[PBEsol] wurtzite AlN with Li on 8.33% of the cation sites and Hf on 16.7% of the cation sites, stress-free, one quasi-random Al36Hf8Li4N48 cell: longitudinal sound speed along c at open circuit = 7.44 km/s
[HSE06+D3(BJ)//r²SCAN+rVV10] Ta_6 on low-temperature (α) cristobalite SiO2(101), 4.9 F·nm⁻², most stable cluster geometry obtained, surface reaction not included (remark: the same calculation in r2SCAN+rVV10 missed its lab check; rests on an intact structure that is metastable against reacting with the surface): binding energy per atom against isolated adatoms (positive if bound) = 4.50 eV, binding energy per atom against free atoms (positive if bound) = 4.89 eV, energy to split into adsorbed clusters of 4 and 2 atoms = 6.74 eV
[r²SCAN+rVV10] one adsorbed Rh atom at a B-type step (triangular microfacet) of Rh(111) with an alternating Rh–Mn step edge (remark: the adatom is metastable, as it's lower once it enters or rearranges the surface; the added element's arrangement is assumed): energy at the step's foot relative to the terrace = -0.862 eV
[transition-state theory on optB88-vdW//r²SCAN+rVV10] bare Mo(110), reaction [CH3O3S]* + MoCl5 → Cl* + [CH3O3S]MoCl4* at a full inhibitor layer of methanesulfonic acid (bound by MeSO3H → CH3SO3* + ½ H2; 5.9 per nm²), less one molecule per cell,, 1.54 nm² cell, gas at 10 Pa (remark: not checked against measurements; each molecule is taken to wait as the bound ion; from a constrained structure, not a true saddle; the reference layer relaxed to a lower form; the top may be a constrained point on the way into the layer; with estimated vibrations): log10 of the reverse rate constant in s⁻¹ (400 °C) = 6.8
[harmonic transition-state theory on optB88-vdW//rev-vdW-DF2] reaction Ru(PhEt)(chd)* → Ru(cyclo[C(CHCH3)CHCHCHCHCH])(chd)* + H* on Ru(0001) precovered with 1.3 PhEt per nm², 1.59 nm² cell, PhEt: ethylbenzene, chd: 1,3-cyclohexadiene (remark: the same calculation in rev-vdW-DF2 missed its lab check on clean surfaces' barriers; may be too fast, as any rise to the separated fragments isn't counted): log10 of the forward rate constant in s⁻¹ (200 °C) = 9.0, log10 of the forward rate constant in s⁻¹ (300 °C) = 9.8, log10 of the forward rate constant in s⁻¹ (400 °C) = 10.3
[r²SCAN+rVV10] surface of amorphous InGaZnO4, initially clean, on which O atoms at an areal density of 6.0 nm⁻² have each been replaced with 2 F, simulation cell with a 1.16 nm² cross-section parallel to the surface (remark: one patch of a glass that a learned potential made): mean Bader charge before the modification (surface In bonded to 1 F of the added atoms) = 1.92 e, mean Bader charge after the modification (surface In bonded to 1 F of the added atoms) = 1.97 e, mean length of the intact back bonds to O before the modification (surface In bonded to 1 F of the added atoms) = 2.120 Å, mean length of the intact back bonds to O after the modification (surface In bonded to 1 F of the added atoms) = 2.096 Å
[HSE06 (partly with r²SCAN force constants) + T-matrix and Boltzmann transport] m-HfO2, point defect C(O), O_3c site, defect charge -2, N_def = 1×10²⁰ cm⁻³, scattering by carriers omitted (remark: the same calculation in r2SCAN missed its lab check on dopants that give free carriers; the host's anharmonic force constants fit less well than usual): mean phonon-defect scattering rate from the mass change alone (1.5 THz) = 0.00057 ns⁻¹, mean phonon-defect scattering rate from the mass change alone (2 THz) = 0.0017 ns⁻¹, mean phonon-defect scattering rate from the mass change alone (3 THz) = 0.0084 ns⁻¹, mean phonon-defect scattering rate from the mass change alone (4 THz) = 0.054 ns⁻¹, mean phonon-defect scattering rate from the mass change alone (6 THz) = 0.97 ns⁻¹, mean phonon-defect scattering rate from the mass change alone (8 THz) = 14 ns⁻¹
[r²SCAN+rVV10] adsorbate-free Si(001)-(2×1), reaction AsH3(g) → AsH2* + H* (dissociative adsorption; AsH2 goes to the Ga atom and H to the Si atom) at the two atoms of one dimer (bare Si and bare Ga), cell cross-section 2.36 nm² parallel to the surface (remark: the adsorbed state is at another site): zero-point correction to the activation barrier (from the adsorbed state) = -0.13 eV, zero-point correction to the adsorption energy before reaction = 0.07 eV
[LDA] monoclinic (P21/c) HfO2 with Sr on 6.25% of the cation sites and compensating vacancies on 3.12% of the O sites, with the dopants filling adjacent cation planes in turn, normal to the polar phase's c axis, stress-free, Hf30Sr2O62 cell (remark: not checked against measurements): shortest edge of the pseudocubic cell = 5.095 Å, middle edge of the pseudocubic cell = 5.150 Å, longest edge of the pseudocubic cell = 5.228 Å
[r2SCAN] aluminum nitride AlN (space group P63mc, no. 186), ordered alloy formed by replacing 1 out of every 8 N atoms with P, hexagonal wurtzite, P3m1-symmetric Al8N7P cell with no net charge, stretched along [0001], free of lateral and shear stress: transverse strain (perpendicular to the load and to [2-1-10], at 11.9% tensile strain) = -1.5 %, transverse strain (perpendicular to the load and to [2-1-10], at 12.5% tensile strain) = -1.5 %
[optB88-vdW//rev-vdW-DF2] O/TiN(100) adlayer system with atomic O on the mixed N/Ti termination, 1.07 nm² of surface per periodic cell (remark: not checked against measurements; may be far too high, as forms that rebuild the surface were set aside): mean formation energy per adsorbate (7.5 per nm², against O2(g)) = -2.48 eV
[r²SCAN-D4//ωB97X-D3(BJ)] gaseous GaH2(NMe2), name: (dimethylamido)dihydridogallium (remark: not checked against measurements): adiabatic ionization energy = 7.74 eV
[LAK on r²SCAN geometries] amorphous mixed oxide of indium, gallium and zinc in the atomic proportions 2:1:1, In atom (neighbours O at 2.07, 2.09, 2.19, 2.27 and 2.32 Å; nearest metal Ga at 2.97 Å; 2.39 Å from the defect) at an O vacancy holding one H (charge 0; as H on metal; the missing O was bonded to 3 In and 1 Zn; nearest metals In at 1.8 Å, Zn at 2.1 Å, In at 2.2 Å, In at 2.4 Å and Ga at 3.3 Å) (remark: a learned potential made the glass; it may ionize in a larger cell; this form is never the stable one in HSE06): net s spin on the atom (in its PAW sphere) = 0.065 electrons, net p spin on the atom (in its PAW sphere) = 0.052 electrons, net d spin on the atom (in its PAW sphere) = 0.010 electrons
[r2SCAN] amorphous In-Ga-Zn oxide (In:Ga:Zn = 1:2:1), Ga atom (bonded to 4 O; 3.65 Å from the defect) at an O vacancy (charge +2; the missing O was bonded to 1 In, 2 Ga and 1 Zn; nearest metals Ga at 2.4 Å, Zn at 2.5 Å, In at 2.5 Å, Ga at 2.8 Å and Ga at 3.6 Å) (remark: not checked against measurements; a learned potential made the glass; without the cell's charged background, about 0.2 eV higher per unit of positive charge; with the core hole its sign may differ): initial-state Ga 1s binding-energy shift (relative to its element's mean in the defect-free film) = -0.15 eV, initial-state Ga 1s binding-energy shift (relative to the same atom without the defect) = 0.15 eV
[harmonic transition-state theory on r²SCAN+rVV10//rev-vdW-DF2] the reaction Si3H8* → SiH3SiH2SiH2* + H* on Si-terminated CoSi2(111) (remark: the same calculation in rev-vdW-DF2 missed its lab check on barriers; a pose with a barely broken bond is lower; the saddle is mainly another motion than the bond's breaking): log10 of the backward rate constant in s⁻¹ (300 °C, per site at unit coverages) = 0.1
[LAK + Landauer transport] the fcc Cu(111) / P-3m1 Pt2Al3(11-20) junction, listed from the bottom up, matched at 20:3 surface cells, strained by up to 1.1%, each crystal's close-packed rows turned from the last one's by 14° (remark: the same calculation in r2SCAN missed its lab check on sharp joins of pure metals; an idealized interface): specific resistance = 0.769 fΩ m², mean electron reflection probability (incident from the lower Cu) = 59.7 %, mean electron reflection probability (incident from the upper Pt2Al3) = 9.32 %, Landauer conductance per area = 0.4482 ×10¹⁵ S/m²
[DD-PBE0 on r²SCAN geometries] added Al atom in a-Si4O5N2, charge q = +3, EF − E_VBM = Eg/2, mean of the per-cell minimum-energy sites (remark: not checked against measurements; a learned potential made the glass): solution energy (against a free Al atom) = 0.32 eV
[B2GP-PLYP-D3(BJ)//ωB97X-D3(BJ)] gas-phase reaction e + SF4Br → SF4 + Br⁺ + 2e (remark: not checked against measurements; a species has a lower, rearranged form; the neutral has a lower form): thermochemical threshold energy at 0 K = 10.89 eV
[r2SCAN] amorphous mixed oxide of indium, gallium and zinc in the atomic proportions 4:2:3, O atom (bonded to 2 Ga and 1 Zn at 1.80 to 1.98 Å), sample 3, generated by quenching, no defect introduced (remark: such values missed their lab check; a learned potential made the glass): quadrupole coupling C_Q of ¹⁷O = 5.41 MHz, field-gradient asymmetry η = 0.68
[r2SCAN] diamond cubic Si (space group Fd-3m), C on Si's site next to Ga on Si's site, charge -1 (remark: such values missed their lab check; one k-point can split like atoms by about 0.3 eV; the frozen core may make Si's shifts 10 to 20% too large): initial-state Si 2p binding-energy shift from the perfect crystal (mean over 3 atoms 2.5 Å from the defect's centre) = 0.26 eV, initial-state Si 2p binding-energy shift from the perfect crystal (mean over 3 atoms 3.1 Å from the defect's centre) = -0.64 eV, initial-state Si 2p binding-energy shift from the perfect crystal (mean over 5 atoms 3.8 Å from the defect's centre) = -0.21 eV, initial-state Si 2p binding-energy shift from the perfect crystal (mean over 5 atoms 4.1 Å from the defect's centre) = -0.38 eV, initial-state Si 2p binding-energy shift from the perfect crystal (mean over 3 atoms 4.6 Å from the defect's centre) = -0.24 eV
[harmonic transition-state theory on r²SCAN+rVV10//rev-vdW-DF2] reaction Cu(cyclo[CH2CH2CHCHCH2CHCHCH])* → Cu* + cyclo[CH2CH2CHCHCH2CHCHCH]* on Al-terminated θ-CuAl2(001) (remark: the same calculation in rev-vdW-DF2 missed its lab check on barriers; the surface itself rearranges; the saddle has no imaginary mode on a rigid slab): log10 of the backward rate constant in s⁻¹ (300 °C, per site at unit coverages) = 10.3
[rev-vdW-DF2] single substitutional Ga impurity in the surface plane of Nb(110) (remark: this method missed its lab check on pure metals): substitution energy (Ga taken from gaseous GaH3 minus 3/2 H2, Nb returned to solid Nb) = -2.61 eV, segregation energy (from the like site 4.6 Å deep, negative if this site is favored) = -0.40 eV
[r²SCAN+rVV10 with spin–orbit coupling] substitutional Y–S vacancy complex, with Y at the Mo site, in freestanding monolayer 2H-MoS2 (remark: such values missed their lab check): transition level above valence band (-1/-2) = 1.82 eV, transition level below conduction band (-1/-2) = -0.09 eV, transition level relative to the vacuum level (-1/-2) = -4.31 eV
[PBEsol ΔSCF on r²SCAN geometries] hexagonal La2O3 (space group P-3m1), Zn on La's site, charge -1, atom: O with 5 La at 2.42 to 2.81 Å, 3.5 Å from the defect (remark: such values missed their lab check): core-level O 1s binding-energy shift (relative to the same site in the perfect crystal) = -0.33 eV, core-level O 1s binding-energy shift (relative to the mean over O's sites in the perfect crystal) = -0.59 eV
[PBEsol] alpha-MoSi2 (space group I4/mmm), Y on Mo's site (remark: not checked against measurements): lowest principal value of the elastic dipole (positive if it expands the crystal) = 15.7 eV, middle principal value of the elastic dipole (positive if it expands the crystal) = 15.7 eV, highest principal value of the elastic dipole (positive if it expands the crystal) = 24.6 eV
[HSE06] monoclinic ZrO2 (space group P21/c, no. 14), point defect As(O), charge 0, spin 1/2, on the O site with 3 Zr at a mean 2.09 Å, about C1 symmetry, nucleus: Zr with 6 O at 2.07 to 2.29 Å and 1 As at 2.53 Å, 2.53 Å from the atom with the most spin (remark: this charge is never the stable one): quadrupole coupling eQVzz/h of ⁹¹Zr = 34.5 MHz, field-gradient asymmetry η = 0.60, net spin on the atom (in its Voronoi cell) = 0.076 electrons, net s spin on the atom (in its PAW sphere) = 0.011 electrons, net p spin on the atom (in its PAW sphere) = 0.004 electrons, net d spin on the atom (in its PAW sphere) = 0.041 electrons
[HSE06-D3(BJ)//r²SCAN+rVV10] β-phase Si3N4 (0001) surface functionalized with NH2 at 6.0 groups/nm² and NH at 6.0 groups/nm², etch step (*N)2SiF2 + MeOH(g) → (*N)SiF2(OCH3) + *NH (MeOH breaking the Si-N back bond; once the site has reacted with 1 HF; the site also has a dative bond to *NH2), computational cell spanning 1.50 nm² in the surface plane (remark: not checked against measurements; other bonds change too): reaction energy (from the separated reactants to the product) = -0.97 eV, reaction energy (from the separated reactants to the product, at the best site found) = -0.97 eV
[r²SCAN+rVV10] Cu2O(100) with 5.6 bridging OH/nm² (model of native copper oxide), reaction Mo(C6H6)2 → C12H11Mo* + H* (by C-H scission), cell footprint 1.43 nm²: H-O distance at the transition state (a bond that the reaction forms) = 1.29 Å, C-Cu distance at the transition state (a bond that the reaction forms) = 2.04 Å, C-H distance at the transition state (a bond that the reaction breaks) = 1.36 Å, lower bound on the transition state's imaginary frequency = 1256 cm-1, zero-point correction to the transition-state energy (relative to the separated reactants) = -0.16 eV
[PBEsol] wurtzite GaN with 4.17% Ca and 4.17% Hf on the cation sublattice, σ = 0, monodomain, single SQS configuration, Ga44Ca2Hf2N48 (remark: not checked against measurements): elastic constant C11 = 311 GPa, elastic constant C12 = 128 GPa, elastic constant C13 = 101 GPa, elastic constant C33 = 324 GPa, elastic constant C44 = 82 GPa
[r²SCAN-D4//ωB97X-D3(BJ)] gas-phase reaction e + TaF(NH2) → Ta(NH2) + F⁺ + 2e (remark: not checked against measurements; a ground state's spin is unsure): thermochemical threshold energy at 0 K = 24.17 eV
[CCSD(T)//ωB97X-D3(BJ)] gas-phase reaction e + MoSF2 → MoF2 + S⁺ + 2e (remark: not checked against measurements; some of this molecule's thresholds have a large triples correction): thermochemical threshold energy at 0 K = 14.95 eV
[PBE0-D3(BJ)//ωB97X-D3(BJ)] gaseous InEtCl2, name: dichloro(ethyl)indium (remark: not checked against measurements): vertical ionization energy = 9.98 eV, adiabatic ionization energy = 9.18 eV, vertical electron affinity = 0.27 eV, adiabatic electron affinity = 1.62 eV, anion vertical detachment energy = 2.56 eV